Simulation summary

At the r²SCAN level, S substituting for Br (2-fold site) in CsBr₃ in R3̄m (substitution level 1/24) shows a net μ_spin per cell of 1 μB and a largest on-site spin moment of 0.538 μB.
According to r²SCAN, a neutral N monovacancy (3-fold site) in RbLaSiC₄N₈ in I4̄ (30-site supercell) has a net μ_spin per cell of 1 μB and a largest on-site spin moment of 0.190 μB.
According to HSE06, Ag2Zn2TeO6 in C2/m has a formation enthalpy of -1.0 eV atom⁻¹.
At the SevenNet-l3i5 (machine-learned potential) level, BaPtMnGa in Cm shows an atomic volume of 26 Å3/atom.
According to PBEsol, IrPtGe₂Si₂ in C2/m has an atomic volume of 17 Å3/atom.
At the HSE06 level, TaWN2 in Cmc21 shows an electronic density of states near the Fermi level (within about 0.2 eV) of 0.377 states/eV per atom.
According to PBEsol+DMFT, a (0 0 1)-oriented surface of GdCrO₃ in Pnma (film 10.5 angstroms in thickness) (remark: not the ground state) has a maximum long-time d-shell magnetic moment in the paramagnetic phase of 2.878 μB and a maximum equal-time d-shell moment of 3.028 μB.
According to r²SCAN+rVV10, a (101̄0)-oriented surface of HfNiAuAl in P3̄m1 (film 7.3 angstroms in thickness) has a surface energy σ of 2.5 J/m2.
At the r²SCAN level, a (1 1 0)-oriented surface of Fe₅Pt₂PdNi₂ in Pmmm (film 6.4 angstroms in thickness) shows an electronic density of states near the Fermi level (within about 0.2 eV) of 0.693 states/eV per atom, a spin polarisation of the electronic states near the Fermi level of -58.53 % and a largest on-site spin moment of 3.290 μB.
According to r²SCAN+SOC, the (11-20) surface of MgSnF6 in R-3 (8.0 Å film) (remark: doubtful: it includes the strain energy of another functional's geometry) has a surface energy σ of 0.8 J/m2.
At the LDA level, Mg substituting for Si in TaSi₂ in P3₂12 (substitution level 1/18) shows an electronic density of states near the Fermi level (within about 0.4 eV) of 0.289 states/eV per atom.
According to r²SCAN, Ti substituting for Zr in ZrTa₃C₄ in Pmmm (substitution level 1/4) has an energy of substitution of -0.1 eV.
According to r²SCAN+D3(BJ), the (100) surface of BaLaNO in Pca21 (3.7 Å film) has an E_vac − E_CBM of 1.0 eV.
According to LDA, Ca₅Cu₂Cd in I4/mcm has an electronic density of states near the Fermi level (within about 0.4 eV) of 0.715 states/eV per atom.
According to LDA, La2Pt3AgGe4 in C222 has an electronic density of states near the Fermi level (within about 0.4 eV) of 0.476 states/eV per atom.
At the PBEsol level, Li8TeS3 in Pm-3m shows a bulk modulus K of 37 GPa.
According to SCAN+rVV10, a (1 0 0)-oriented surface of In₃SbTe₂ in Immm (film 6.5 angstroms in thickness) (remark: doubtful: it includes the strain energy of another functional's geometry) has a surface energy σ of 0.6 J/m2.
According to TASK, Br substituting for O in GeO in Pca2₁ (substitution level 1/16) has a net μ_spin per cell of 1 μB and a largest on-site spin moment of 0.285 μB.
At the vdW-DF-cx level, Ti₄Mo₃Al₉ in P4/mmm shows an electronic density of states near the Fermi level (within about 0.4 eV) of 0.654 states/eV per atom.
According to HSE06, a (0 1 0)-oriented surface of Li₂Ba₂ThS₅ in C2/m (film 8.4 angstroms in thickness) has a calculated minimum direct band gap of 3.158 eV.
According to SCAN+rVV10, a (11-20) film of CaCu2Al (about 10 Å thick, with Sn for the outermost Al) has an electronic density of states near the Fermi level (within about 0.2 eV) of 0.405 states/eV per atom.
At the HSE12 level, the (110) surface of HfAuIn in I4/mmm (9.5 Å film) shows an electronic density of states near the Fermi level (within about 0.2 eV) of 0.342 states/eV per atom.
At the PBEsol level, LaRhPdGa₂ in P4/nmm shows a formation enthalpy of -0.8 eV atom⁻¹.
According to r²SCAN, a (0 0 1)-oriented surface of K₂MgH₄ in I4/mmm (film 13.4 angstroms in thickness) has a surface energy σ of 0.1 J/m2.